First-principles data

Within PBE, MgCdSe2 in R3m is found to have a stiffness matrix element C33 of 73.95 GPa, a stiffness matrix element C44 of 13.45 GPa, a polycrystalline Poisson's ratio ν (Hill average) of 0.346, an aggregate compressional wave velocity VP of 3.902 km/s, a vt (polycrystal) of 1.895 km/s and an elastic-constant Debye temperature TD of 207.9 K.
Within PBE, ScInN2 in P3m1 is found to have a stiffness matrix element C33 of 162.4 GPa and a stiffness matrix element C44 of 47.09 GPa.